Ir at the bcc Mo Σ5 (310)[001] symmetric tilt GB, 1 solute atom per 0.78 nm² by r2SCAN meta-GGA (remark: not checked against measurements) => E(solute at its as-cleaved free-surface site) − E(solute on a substitutional site in bulk Mo) -1.13 eV
interfacial Mn in the Mo(110)/N-TiN(111) coincidence interface (N-terminated TiN), Γ = 1/0.98 atoms/nm², 14:13 interface supercell, twisted by 0.8°, TiN lattice strained 0.2% and -2.7% by r2SCAN meta-GGA (remark: not checked against measurements; an idealized interface, with no sites tried inside the TiN; the fracture surfaces are metastable) => ΔE_seg (free surface) for a solute moving from a bulk Mo substitutional site onto the TiN fracture surface, negative if bound -2.22 eV
Zn at the Mo(110)/Si-terminated 3C-SiC(111) coincidence interface, Γ = 1/0.84 atoms/nm², 6:5 interface supercell, twisted by 19.5°, SiC lattice strained 2.3% and 0.2% by r2SCAN meta-GGA (remark: not checked against measurements; an idealized interface, with no sites tried inside the SiC; includes a transfer of charge that parted faces wouldn't have) => ΔE_seg (free surface) for a solute moving from a bulk Mo substitutional site onto the SiC fracture surface, negative if bound -1.12 eV
Pd segregant at the coincidence interface between Mo(110) and β-Si₃N₄(0001), Γ = 1/1.05 atoms/nm², 15:2 interface supercell, twisted by 19.5°, Si₃N₄ lattice strained 3.6% and 1.5% by r2SCAN meta-GGA (remark: not checked against measurements; an idealized interface, with no sites tried inside the Si3N4; the fracture surfaces are metastable; the parted face has a broken bond, near which the guest sits; includes a transfer of charge that parted faces wouldn't have) => ΔE_seg (free surface) for a solute moving from a bulk Mo substitutional site onto the Si₃N₄ fracture surface, negative if bound -1.35 eV